First-principles data

amorphous InGaZnO4 of low density (5.53 g/cm³), Zn atom (bonded to 4 O; 3.42 Å from the defect) at interstitial H (charge +1; as a hydroxyl; nearest metals Zn at 2.6 Å, In at 2.7 Å, In at 2.8 Å, Ga at 3.2 Å and Ga at 3.2 Å) | LAK on r²SCAN geometries (remark: such values missed their lab check; a learned potential made the glass; includes a lasting rearrangement of the glass) | electric quadrupole interaction constant C_Q(⁶⁷Zn) 39.6 MHz
WC (P-6m2, no. 187), unsupported (10-10) film with a thickness of 1.26 nm, made, C-terminated upper face, dissimilar lower face, 10 atomic layers | RPBE on rescaled r²SCAN geometries (remark: not checked against measurements) | formation energy per atom relative to the parent bulk crystal at 0 K 0.358 eV atom⁻¹ | energy relative to bulk, normalised to the nominal surface area (T = 0 K) 3.42 J/m2